## RbZrFeAs2 in I-4m2, spins alternating (110) planes
DFT (PBE) results
net magnetic moment: 0.0 μB per atom

## LiAgMn2O4 in P2/m, spins ferromagnetic
DFT (PBE) results
net magnetic moment: 1.0 μB per atom

## NdOCl in Cmme
DFT (PBEsol) results
net magnetic moment: 0.0 μB per atom

## Co4InGaO7 in P63/mmc
DFT (r2SCAN) results
net magnetic moment: 0.0 μB per atom

## L12 FePt3 in Pm-3m
DFT (PBE) results
remark: not the ground state
net magnetic moment: 1.1 μB per atom
experiment: FePt3 (disordered, Fm-3m): saturation moment per atom = 1 μB (disordered by plastic deformation, 24.9 at.% Fe)

## post-perovskite CaRhO3
DFT (r2SCAN) results
net magnetic moment: 0.2 μB per atom

## CeTe3, ultrathin sheet
DFT (PBE) results
remark: doubtful
net magnetic moment: 0.2 μB per atom

## MnCo in P4/mmm
DFT (PBEsol) results
net magnetic moment: 0.4 μB per atom

## BaCaCr2O6 in P4/mmm, spins ferromagnetic
DFT (PBE) results
net magnetic moment: 0.4 μB per atom

## BaCoCO2 in P4/mmm
DFT (PBE) results
net magnetic moment: 0.2 μB per atom

## MnFe2Pt in P3m1
WC results
net magnetic moment: 0.5 μB per atom

## MnCl2 in P-3m1
rSCAN results
remark: not the ground state
net magnetic moment: 1.7 μB per atom

## bcc Fe in Im-3m
MS2 results
net magnetic moment: 2.1 μB per atom
experiment: saturation moment per atom = 2.216 μB (extrapolated to 0 K)

## CaCuV4O12 in P-1, +0.75% biaxial strain in the (001) plane
DFT-LDA results
net magnetic moment: 0.0 μB per atom

## Cr3MnSe4 in P2/m, +3.6% uniaxial strain along [100], other dimensions held
DFT (PBEsol) results
net magnetic moment: 0.1 μB per atom

## Mn2Cu2GeSb in Pmm2, +2% biaxial strain in the (100) plane
DFT (PBEsol) results
net magnetic moment: 0.9 μB per atom

## WCrO6 in P4/mmm
DFT (PBE) results
net magnetic moment: 0.0 μB per atom

## FeNi2P2O8 in P2_1/c
PBE+U results
net magnetic moment: 0.0 μB per atom

## Sr2TiRuO6 in I4/m, +3% uniaxial strain along [001], other dimensions held
DFT (r2SCAN) results
net magnetic moment: 0.2 μB per atom

## WCo3 in Pm-3m
DFT (PBE) results
net magnetic moment: 0.1 μB per atom

## RuCo3Si4 in R3, +2% biaxial strain in the (0001) plane
DFT (r2SCAN) results
net magnetic moment: 0.2 μB per atom

## FeCoPd2 in Pmmm
WC results
net magnetic moment: 1.4 μB per atom

## ordered FeGe0.5Si0.5 in P2_1, at 4.5 GPa
DFT (r2SCAN) results
net magnetic moment: 0.6 μB per atom
experiment: FeGe0.5Si0.5 (alloy, P213) at ambient pressure: saturation moment per atom = 0.1 μB (polycrystal, spontaneous moment)

## orthorhombic GdScO3, -1% biaxial strain in the (001) plane
DFT (PBE) results
net magnetic moment: 1.4 μB per atom